First-principles data

[r²SCAN] LiIn(CO3)2 (space group R-3): average volume per atom = 9.9 Å³ per atom
[r2SCAN+rVV10] La4Ru (space group Pnma): average volume per atom = 31.6 Å³ per atom
[r2SCAN's bands and phonons, by Fröhlich's formula] tetragonal MnAlSi (space group I4mm): dimensionless Fröhlich carrier–phonon coupling (greater of α_e and α_h, r²SCAN phonons) = 0.5
[r²SCAN] Th2Si3 (space group Imm2): average volume per atom = 23.5 Å³ per atom
[HSE06, as a correction to r2SCAN+rVV10] thortveitite (Sc2Si2O7) (space group C2/m), (110) surface: IP (HSE06) = 8.70 eV, E_vac − E_C (HSE06) = 2.27 eV
[HSE06] chalcopyrite silver indium telluride: calculated E_gap = 0.96 eV [experiment: band gap = 0.96 eV (chalcopyrite)]
[PBEsol] La2MgCo2 (space group Cmmm): crystallographic density D_x = 6.07 g/cm3, energy relative to competing phases = 34 meV/atom, DOS at E_F = 0.98 per eV per atom
[r²SCAN] Mn6AlGe (space group C2/m), (112) surface: WF = 4.30 eV
[r2SCAN+rVV10] monoclinic FeVTe3 (space group P21/m): largest atomic magnetic moment = 3.04 μB, magnetization = 0.00 T, absolute spin polarisation at the Fermi level = 0.00 %
[r²SCAN] monoclinic InB15As8P8 (space group C2), (10-1) slab: specific surface energy = 1.46 J m-2
[r²SCAN] Cs2SnGe3O9 (space group P63/m), (10-10) surface: specific surface energy = 0.97 J m-2
[r2SCAN+U] rhombohedral LiCr(CO3)2 (space group R-3): average volume per atom = 9.0 Å³ per atom
[HSEsol] Sr24Hf3VO32 (space group P4/mmm) (remark: the magnetic order is undecided): largest atomic magnetic moment = 0.80 μB, magnetization = 0.01 T
[r²SCAN] V2FeB2 (space group P4/mbm): enthalpy of formation = -0.68 eV/atom
[RPA, on RPBE's structures] tetragonal W2Al (space group I4/mmm), (110) slab, sites: 1: H adsorption energy (RPA) = -0.79 eV
[r²SCAN] tetragonal GeSi3 (space group P-4m2): shear modulus G = 66 GPa, Young's modulus (Y) = 160 GPa